DFT results

| crystal | symmetry | system | functional | remark | result |
|---|---|---|---|---|---|
| CoFe3B4 | #44 | - | GGA-PBE | - | density of states N(E) averaged over approximately EF ± 0.2 eV 0.564 states/eV per atom; spin polarisation of the electronic states near the Fermi level -54.72 %; highest spin moment of any atom 1.612 Bohr magnetons |
| MoTaS4 | - | freestanding sheet, -0.5% in-plane uniaxial strain perpendicular to the shortest lattice vector | GGA-PBE | - | density of states N(E) averaged over approximately EF ± 0.2 eV 0.446 states/eV per atom; E(ε) − E(0) 0.322 meV per atom; in-plane uniaxial stress (+ tensile, − compressive) -0.611 N/m |
| MoWN2 | #156 | at 4 GPa | revPBE | - | density of states N(E) averaged over approximately EF ± 0.2 eV 0.351 states/eV per atom |
| Ir3Zr2Li3B | #160 | -1.5% uniaxial strain parallel to [0001] | revPBE | - | density of states N(E) averaged over approximately EF ± 0.2 eV 0.575 states/eV per atom |
| WPbS3Se | #156 | at 3 GPa | GGA-PBE | - | density of states N(E) averaged over approximately EF ± 0.2 eV 0.588 states/eV per atom |
| Hf4Ta3 | Imm2 | - | AM05 | - | density of states N(E) averaged over approximately EF ± 0.2 eV 1.283 states/eV per atom |
| Sn8AuPd | #21 | -1% biaxial strain parallel to (001) | AM05 | doubtful: the k-mesh, or the interpolation on it, may be too coarse | density of states N(E) averaged over approximately EF ± 0.2 eV 0.369 states/eV per atom |
| BiPb2PS6 | #12 | constrained to the Pb2BiSbS6 lattice | GGA-PBE | doubtful | density of states N(E) averaged over approximately EF ± 0.2 eV 0.362 states/eV per atom |
| PtSTe | #156 | - | r2SCAN+rVV10 | - | density of states N(E) averaged over approximately EF ± 0.2 eV 0.351 states/eV per atom |
| IrHf3 | #194 | at 5 GPa | GGA-PBEsol | - | density of states N(E) averaged over approximately EF ± 0.2 eV 1.096 states/eV per atom |
| La2Sb | #139 | -0.8% biaxial strain parallel to (001) | GGA-PBE | - | density of states N(E) averaged over approximately EF ± 0.2 eV 1.295 states/eV per atom; E(ε) − E(0) 1.358 meV per atom; mean biaxial stress (tension positive) -0.797 GPa |
| NiLa2SiSe6 | #123 | at 5 GPa | GGA-PBEsol | - | density of states N(E) averaged over approximately EF ± 0.2 eV 0.396 states/eV per atom |
| rutile-type RuO2 | - | - | GGA-PBEsol | - | density of states N(E) averaged over approximately EF ± 0.2 eV 0.584 states/eV per atom |
| TiZrN2 | #123 | - | WC | - | density of states N(E) averaged over approximately EF ± 0.2 eV 0.404 states/eV per atom; Fermi-surface average of vF 7.529 10⁵ m/s |
| Mo2W | #164 | (0001)-plane biaxial strain: +3.6%, cell clamped out of plane | AM05 | - | density of states N(E) averaged over approximately EF ± 0.2 eV 0.596 states/eV per atom; Fermi-surface average of vF 6.811 10⁵ m/s |
| AuZn3 | R-3m | - | GGA-PBE | - | density of states N(E) averaged over approximately EF ± 0.2 eV 0.275 states/eV per atom; Fermi-surface average of vF 10.19 10⁵ m/s |
| NaCl-type BiSc | - | -0.5% uniaxial strain parallel to [111] | GGA-PBE | - | density of states N(E) averaged over approximately EF ± 0.2 eV 0.195 states/eV per atom; Fermi-surface average of vF 6.448 10⁵ m/s; E(ε) − E(0) 0.124 meV per atom; longitudinal stress in uniaxial tension (+) or compression (−) -0.283 GPa |
| MoCrO6 | - | freestanding sheet, constrained to the WMoO6 lattice | GGA-PBE | doubtful | density of states N(E) averaged over approximately EF ± 0.2 eV 0.170 states/eV per atom |
| Ag3Li | #139 | +1% biaxial strain parallel to (001) | GGA-PBEsol | - | density of states N(E) averaged over approximately EF ± 0.2 eV 0.290 states/eV per atom; Fermi-surface average of vF 10.81 10⁵ m/s; E(ε) − E(0) 0.836 meV per atom; mean biaxial stress (tension positive) 0.750 GPa |
| MoNbTe3 | #11 | constrained to the NbMoSe3 lattice | SCAN | - | density of states N(E) averaged over approximately EF ± 0.2 eV 0.479 states/eV per atom |
| AgCuSn | I4mm | at 16 GPa | DFT-LDA | - | density of states N(E) averaged over approximately EF ± 0.2 eV 0.245 states/eV per atom; Fermi-surface average of vF 11.12 10⁵ m/s |
| MnP-type PtGe | #62 | under +1.2% shear between [001] and [100] | GGA-PBE | - | density of states N(E) averaged over approximately EF ± 0.2 eV 0.254 states/eV per atom; E(ε) − E(0) 0.580 meV per atom; shear stress σs 0.913 GPa |
| Al4Au4ZrBa | #99 | - | GGA-PBE | - | density of states N(E) averaged over approximately EF ± 0.2 eV 0.511 states/eV per atom |
| HfZrCN | P3m1 | - | GGA-PBE | - | density of states N(E) averaged over approximately EF ± 0.2 eV 0.447 states/eV per atom; Fermi-surface average of vF 3.918 10⁵ m/s; Drude plasma energy ħω_p averaged over directions 4.005 eV; Drude plasma frequency for light polarized in the basal plane 3.328 eV; ħω_p,c 5.097 eV; direction-averaged ρλ 14.17 10⁻¹⁶ Ω m² |
| β′-ZnAu | - | - | PBE+D4 | - | density of states N(E) averaged over approximately EF ± 0.2 eV 0.235 states/eV per atom; Fermi-surface average of vF 15.18 10⁵ m/s |
| ReMgAs2 | #160 | - | rev-vdW-DF2 | - | density of states N(E) averaged over approximately EF ± 0.2 eV 0.877 states/eV per atom; Fermi-surface average of vF 2.600 10⁵ m/s |
| AgAsSe2 | #166 | - | GGA-PBEsol | - | density of states N(E) averaged over approximately EF ± 0.2 eV 0.155 states/eV per atom; Fermi-surface average of vF 5.100 10⁵ m/s |
| InPt2Sb | #31 | constrained to the Pt2InAs lattice | GGA-PBEsol | - | density of states N(E) averaged over approximately EF ± 0.2 eV 0.307 states/eV per atom |
| CuFe2MnGe2 | #156 | - | GGA-PBEsol | - | density of states N(E) averaged over approximately EF ± 0.2 eV 0.764 states/eV per atom; spin polarisation of the electronic states near the Fermi level -20.83 %; highest spin moment of any atom 2.566 Bohr magnetons |
| FeNb | #65 | - | GGA-PBEsol | not the ground state | density of states N(E) averaged over approximately EF ± 0.2 eV 0.818 states/eV per atom; Fermi-surface average of vF 4.856 10⁵ m/s; spin polarisation of the electronic states near the Fermi level 5.73 %; highest spin moment of any atom 1.715 Bohr magnetons |
| PtFe4 | #166 | constrained to the Fe4Co lattice | r²SCAN | - | density of states N(E) averaged over approximately EF ± 0.2 eV 0.508 states/eV per atom; spin polarisation of the electronic states near the Fermi level -49.32 %; highest spin moment of any atom 2.823 Bohr magnetons |
| Ta5SbAs3 | #8 | - | r²SCAN | - | density of states N(E) averaged over approximately EF ± 0.2 eV 0.312 states/eV per atom |